PET-OMat-S (machine-learned potential) run on FePd₂Ni in No. 139 finished: shear modulus (VRH average) = 75.30 GPa, VRH Young's modulus = 190.9 GPa, single-crystal elastic constant C11 = 201.3 GPa, single-crystal elastic constant C12 = 98.41 GPa, single-crystal elastic constant C13 = 109.3 GPa, single-crystal elastic constant C33 = 195.2 GPa
r²SCAN run on Al6O in R-3m, on the lattice of Ga6O finished: mean nearest-neighbour (NN) spacing = 2.081 Å, average distance from the Al site to its first coordination shell = 2.492 Å
PBEsol run on cubic BaNbO₃, at a pressure of 3 GPa finished: electronic density of states near the Fermi level (within about 0.2 eV) = 0.240 states/eV per atom
LDA run on MgIn2SeSTe2 in Pc (remark: doubtful: it includes the strain energy of another functional's geometry) finished: E_rel (reference: P1 ordering, 67% unlike pairs) = 10.93 meV atom⁻¹
LDA run on MoIrNi in No. 11 (remark: doubtful: it includes the strain energy of another functional's geometry) finished: formation enthalpy = -0.2 eV atom⁻¹
HSE06 run on MgHg₂ZnTe₄ in No. 160 (remark: doubtful: it includes the strain energy of another functional's geometry) finished: formation enthalpy = -0.3 eV atom⁻¹
PET-OMat-S (machine-learned potential) run on Y₄Ag₂InGa in No. 166 (remark: without LO-TO splitting) finished: highest Γ-point phonon frequency = 150 cm⁻¹
HSE06 run on ZnHfO3 in R-3c finished: theoretical band-gap energy = 5.3 eV
PBEsol+DMFT run on MnGeSe₃ in No. 63 finished: maximum dynamically screened moment of a d shell in the paramagnetic state = 4.100 μB, max. d-shell μ_inst = 4.227 μB
PET-OMat-S (machine-learned potential) run on HfTiLiCuSn₄ in No. 25 (remark: without LO-TO splitting) finished: highest Γ-point phonon frequency = 427 cm⁻¹
r²SCAN run on ScAg₂AsS₄ in No. 10 finished: mass density = 5.020 g/cm3, mean nearest-neighbour (NN) spacing = 2.629 Å, a-axis length = 6.534 Å, cell parameter along the b axis = 3.745 Å, lattice parameter c = 6.646 Å, interaxial angle β in the conventional cell = 109.3 deg
PET-MAD-S 1.6 (machine-learned potential) run on CdZn₂HgTe₄ in No. 82 finished: formation enthalpy = -0.5 eV atom⁻¹
PBEsol+DMFT run on Fe₂YO in No. 74, -1.5% [010] uniaxial strain (remark: doubtful: the result may have an error that comes from the set-up or the analysis) finished: maximum dynamically screened moment of a d shell in the paramagnetic state = 1.189 μB, max. d-shell μ_inst = 2.005 μB, QP mass enhancement = 2.732
r²SCAN run on SnCdSe₂ in No. 123 finished: electronic density of states near the Fermi level (within about 0.2 eV) = 0.171 states/eV per atom, average electron speed at the Fermi level = 7.400 10⁵ m/s
PET-OMat-S (machine-learned potential) run on Sc₂Ir₁₁AuIn₂ in No. 139 finished: lowest optical phonon frequency at Γ (imaginary shown as negative) = 67.51 cm⁻¹
PET-OMat-S (machine-learned potential) run on ScTiCu₂ in No. 123 finished: shear modulus (VRH average) = 36.52 GPa, VRH Young's modulus = 97.79 GPa, single-crystal elastic constant C11 = 126.5 GPa, single-crystal elastic constant C12 = 90.81 GPa, single-crystal elastic constant C13 = 83.42 GPa, single-crystal elastic constant C33 = 142.3 GPa
r²SCAN run on Nb3Cu2Al4 in C2/m finished: mass density = 6.181 g/cm3, mean nearest-neighbour (NN) spacing = 2.523 Å, a-axis length = 9.418 Å, cell parameter along the b axis = 4.228 Å, lattice parameter c = 7.914 Å, interaxial angle β in the conventional cell = 118.9 deg
PBEsol run on Sn₃Ge₂Si in No. 156, under biaxial strain of +1.5% in the (0001) plane finished: electronic density of states near the Fermi level (within about 0.4 eV) = 0.153 states/eV per atom, strain energy = 3.831 meV atom⁻¹, mean in-plane normal stress in the tension-positive convention = 1.475 GPa
SevenNet-l3i5 (machine-learned potential) run on IrCuC4 in Cmmm (remark: without LO-TO splitting) finished: highest Γ-point phonon frequency = 875 cm⁻¹
r2SCAN+SOC run on Y3Sc3C2 in C2/m, C2/m order with 50% unlike pairs finished: volume per atom = 23 Å³ per atom
r²SCAN run on Pt₃AgSi₆ in No. 166 finished: mass density = 8.612 g/cm3, mean nearest-neighbour (NN) spacing = 2.477 Å, a-axis length = 3.997 Å, lattice parameter c = 36.03 Å, ⟨d_NN⟩ (Ag site, 8-fold coordination) = 2.813 Å
PET-OMat-S (machine-learned potential) run on Nb₂AgO₆ in No. 2 (remark: without LO-TO splitting) finished: highest Γ-point phonon frequency = 799 cm⁻¹
r²SCAN run on Hf3Cu4SiGe in P-6 finished: volume per atom = 15 Å³ per atom
rVV10 run on BaBi₄O₆Br₂ in No. 139 finished: volume per atom = 20 Å³ per atom
SevenNet-l3i5 (machine-learned potential) run on AlAsO₄ in No. 63 finished: lowest optical phonon frequency at Γ (imaginary shown as negative) = 157.3 cm⁻¹
HSE06 run on Ba₂TlSbO₆ in No. 148 finished: lowest optical phonon frequency at Γ (imaginary shown as negative) = 26.00 cm⁻¹
PBEsol run on Co₄Pd₃Fe₂ in No. 12 finished: lowest optical phonon frequency at Γ (imaginary shown as negative) = 127.7 cm⁻¹
r²SCAN run on Sn5SiC4 in Cm, at 4 GPa finished: theoretical band-gap energy = 0.0 eV
RPA@r2SCAN run on MgTiN₂ in No. 166 finished: formation enthalpy = -1.4 eV atom⁻¹
r²SCAN run on InAl₂GaSb₃As in No. 6, (001) biaxial strain, ε_∥ = +2%, ε_⊥ = 0 finished: mean nearest-neighbour (NN) spacing = 2.637 Å, shortest Ga nearest-neighbour distance = 2.632 Å, maximum distance from Ga to its first-shell neighbors = 2.745 Å
evGW0@r2SCAN run on MgZnSSe in No. 6, under biaxial strain of +1.6% in the (001) plane finished: theoretical minimum direct band gap = 3.794 eV
PBEsol run on Cr₄ZrSe₈ in No. 164, under biaxial strain of +1.5% in the (0001) plane finished: magnetization M = 0.8 μB per atom